Within derived from G0W0 with the Bethe-Salpeter equation (from r2SCAN), CsGeH3 (P21/m, monoclinic) is found to have a calculated mismatch between the optical gap and 3.9 eV of 0.18 eV.
Within derived from G0W0 with the Bethe-Salpeter equation (from r2SCAN), elpasolite Cs2KScCl6 (Fm-3m, cubic) is found to have a calculated mismatch between the optical gap and 3.9 eV of 1.73 eV.
Within derived from G0W0 with the Bethe-Salpeter equation (from r2SCAN), KLaTi2O6 (P4/mmm, tetragonal) is found to have a calculated mismatch between the optical gap and 3.9 eV of 0.62 eV.